{"compound": "triclinic In2Al3GaP6", "space_group": "P1", "method": "HSE06 hybrid DFT", "calculated band gap [eV]": 2.29}
{"compound": "tetragonal MoNiGe2", "space_group": "P4mm", "method": "HSE06 hybrid DFT", "calculated band gap [eV]": 0.00}